Calculated properties

With r²SCAN-D4//ωB97X-D3(BJ), we obtain for the reactant complex of the gas-phase ligand exchange Cu(acac)2 + SiH3N(CH3)2 → Cu(N(CH3)2)(acac) + SiH3OC(CH3)(CHC(CH3)(O)) (doublet; acac: acetylacetonate) (remark: not checked against measurements) a 298 K enthalpy referenced to the isolated reactants of -43.0 kJ/mol. Calculations on the product complex of the gas-phase protolysis Rh(acac)(cod) + N2H4 → Rh(NH2NH)(cod) + Hacac (singlet; Hacac: acetylacetone (enol), acac: acetylacetonate, cod: 1,5-cyclooctadiene) with PBE0-D3(BJ)//ωB97X-D3(BJ) (remark: not checked against measurements) yield a 298 K enthalpy referenced to the isolated reactants of 55.8 kJ/mol. With PBE0-D3(BJ)//ωB97X-D3(BJ), we obtain for the product complex that precedes separation into AlH(CH<sub>3</sub>)<sub>2</sub> and Si(CH<sub>3</sub>)(OSiH<sub>3</sub>)<sub>3</sub> in the vapor-phase Al(CH<sub>3</sub>)<sub>3</sub> + SiH(OSiH<sub>3</sub>)<sub>3</sub> reaction (singlet; second reactant: a molecular model of a hydride; surface modeled: silica) (remark: not checked against measurements) a 298 K enthalpy referenced to the isolated reactants of -91.7 kJ/mol. With PW6B95-D3(BJ)//ωB97X-D3(BJ), we obtain for an intermediate of the gas-phase ligand exchange Ni(CH2CHCH2)Cp + AlH(CH3)2 → NiHCp + Al(CH2CHCH2)(CH3)2 (singlet, with both the old and the new bonds) (remark: not checked against measurements) a 298 K enthalpy referenced to the isolated reactants of -81.3 kJ/mol. Calculations on the pre-reactive complex for the silylation reaction MoCl<sub>4</sub> + SiH<sub>4</sub> → Mo(SiH<sub>3</sub>)Cl<sub>3</sub> + HCl in the gas phase (triplet) with ωB97M-V//ωB97X-D3(BJ) (remark: not checked against measurements) yield a 298 K enthalpy referenced to the isolated reactants of -8.1 kJ/mol. Calculations on the pre-reaction complex for MoO<sub>2</sub>Br<sub>2</sub> + Si(OCH<sub>3</sub>)(OSiH<sub>3</sub>)<sub>3</sub> → MoO(OSi(OSiH<sub>3</sub>)<sub>3</sub>)(CH<sub>3</sub>O)Br<sub>2</sub> in the gas phase (singlet; second reactant: a molecular model of a methoxy group; surface modeled: silica) with ωB97M-V//ωB97X-D3(BJ) (remark: not checked against measurements) yield a 298 K enthalpy referenced to the isolated reactants of -49.4 kJ/mol. With ωB97M-V//ωB97X-D3(BJ), we obtain for the reactant-side complex in the gas-phase protolytic ligand exchange Al(CH<sub>3</sub>)<sub>3</sub> + (CH<sub>3</sub>)<sub>3</sub>CNH<sub>2</sub> → Al((CH<sub>3</sub>)<sub>3</sub>CNH)(CH<sub>3</sub>)<sub>2</sub> + CH<sub>4</sub> (singlet) (remark: not checked against measurements) a 298 K enthalpy referenced to the isolated reactants of -109.2 kJ/mol. With PBE0-D3(BJ)//ωB97X-D3(BJ), we obtain for the SiCl<sub>3</sub>(CH<sub>2</sub>CH<sub>2</sub>CH<sub>3</sub>)···Si(OCH<sub>3</sub>)(OSiH<sub>3</sub>)<sub>3</sub> pre-reactive complex leading to Si(OSiH<sub>3</sub>)<sub>3</sub>(OSiCl<sub>2</sub>(CH<sub>2</sub>CH<sub>2</sub>CH<sub>3</sub>)) + CH<sub>3</sub>Cl in the gas phase (singlet; second reactant: a molecular model of a methoxy group; surface modeled: silica) (remark: not checked against measurements) a 298 K enthalpy referenced to the isolated reactants of -27.0 kJ/mol. With PW6B95-D3(BJ)//ωB97X-D3(BJ), we obtain for an intermediate in the gas-phase exchange of ligands between Rh(CH<sub>2</sub>CHCH<sub>2</sub>)<sub>3</sub> and BH<sub>3</sub> to give RhH(CH<sub>2</sub>CHCH<sub>2</sub>)<sub>2</sub> and BH<sub>2</sub>CH<sub>2</sub>CHCH<sub>2</sub> (singlet, with both the old and the new bonds) (remark: not checked against measurements) a 298 K enthalpy referenced to the isolated reactants of -108.2 kJ/mol. With PBE0-D3(BJ)//ωB97X-D3(BJ), we obtain for the pre-reaction adduct for gas-phase formation of Al(CH<sub>3</sub>O)(CH<sub>3</sub>)<sub>2</sub> and Si(CH<sub>3</sub>)(OSiH<sub>3</sub>)<sub>3</sub> from Al(CH<sub>3</sub>)<sub>3</sub> and Si(OCH<sub>3</sub>)(OSiH<sub>3</sub>)<sub>3</sub> (singlet; second reactant: a molecular model of a methoxy group; surface modeled: silica) (remark: not checked against measurements) a 298 K enthalpy referenced to the isolated reactants of -75.1 kJ/mol. Calculations on the post-reaction complex of the abstraction NbCl<sub>5</sub> + CH<sub>3</sub> → NbCl<sub>4</sub> + CH<sub>3</sub>Cl in the gas phase (doublet) with PBE0-D3(BJ)//ωB97X-D3(BJ) (remark: not checked against measurements) yield a 298 K enthalpy referenced to the isolated reactants of -99.5 kJ/mol. With PW6B95-D3(BJ)//ωB97X-D3(BJ), we obtain for the pre-reaction complex for MoO<sub>2</sub>Br<sub>2</sub> + Si(OH)<sub>2</sub>(OSiH<sub>3</sub>)<sub>2</sub> → MoO(OSi(OH)(OSiH<sub>3</sub>)<sub>2</sub>)(OH)Br<sub>2</sub> in the gas phase (singlet; second reactant: a molecular model of a geminal silanol; surface modeled: silica) (remark: not checked against measurements) a 298 K enthalpy referenced to the isolated reactants of -44.9 kJ/mol. With ωB97M-V//ωB97X-D3(BJ), we obtain for an intermediate in the gas-phase exchange of ligands between In(CH<sub>3</sub>)<sub>3</sub> and AlH<sub>3</sub> to give InH(CH<sub>3</sub>)<sub>2</sub> and AlH<sub>2</sub>(CH<sub>3</sub>) (singlet, with both the old and the new bonds) (remark: not checked against measurements) a 298 K enthalpy referenced to the isolated reactants of -104.9 kJ/mol. Calculations on the reactant complex of the gas-phase abstraction Ir(MeCp)(chd) + OH → Ir(cyclo[C(CH2)CHCHCHCH])(chd) + H2O (doublet; chd: 1,3-cyclohexadiene) with PBE0-D3(BJ)//ωB97X-D3(BJ) (remark: not checked against measurements) yield a 298 K enthalpy referenced to the isolated reactants of -66.1 kJ/mol. With PW6B95-D3(BJ)//ωB97X-D3(BJ), we obtain for the product complex of the gas-phase protolysis IrF6 + (CH3)3CNH2 → Ir((CH3)3CNH)F5 + HF (quartet) (remark: not checked against measurements; strong spin-orbit coupling is left out) a 298 K enthalpy referenced to the isolated reactants of -155.7 kJ/mol. Calculations on the reactant complex of the gas-phase reaction MoH2Cp2 + HOSiH2OSiH2OH → MoH(OSiH2OSiH2OH)Cp2 + H2 (singlet; second reactant: a molecular model of a pair of neighbouring silanols; surface modeled: silica) with PBE0-D3(BJ)//ωB97X-D3(BJ) (remark: not checked against measurements) yield a 298 K enthalpy referenced to the isolated reactants of -61.7 kJ/mol.